DFT results

[HSE06] HgZn2S3 (space group R3m): calculated smallest direct gap = 1.752 eV
[r2SCAN] orthorhombic Au2MgSiSe4 (space group Pmn21) (remark: doubtful): hole mass (harmonic mean over directions) = 0.615 m_e
[LDA] rhombohedral Al3CoTa2 (space group R-3m): lowest optical phonon at the zone centre (negative if imaginary) = 102.7 cm⁻¹
[PBEsol] hexagonal TaS (tantalum monosulfide) (space group P63/mmc): density = 11.83 g/cm³, mean distance to the nearest neighbour = 2.496 Å, lattice constant a = 3.220 Å, lattice constant c = 6.660 Å, mean distance from the Ta site to its 6 nearest neighbours = 2.496 Å; vs measured: TaS (phase not stated): density = 9.2 g/cm³
[HSE06] orthorhombic PdTa2Si2 (space group Immm): volume = 15.0 Å³/atom
[PET-MAD-S 1.6 (machine-learned potential)] orthorhombic CaHN (space group Pnma): volume = 11.3 Å³/atom
[r2SCAN] RuPtO4 (space group Cmmm), at 4 GPa: longest distance from Ru to its first shell of neighbours = 1.972 Å, change in volume = -1.440 %
[CAM-B3LYP] NaBaAs (space group F-43m): calculated band gap = 4.04 eV